tetragonal Ru$_{4}$Ni$_{5}$ (space group I4/mmm) was studied in MACE-MPA-0 (machine-learned potential) (remark: without LO-TO splitting), where its ω$_{max}$(Γ) equals 220 cm-1.
Within PET-OMat-S (machine-learned potential), tetragonal Ti$_{4}$MnCu (space group P4/mmm) is found to have a bulk elastic modulus of 127 GPa.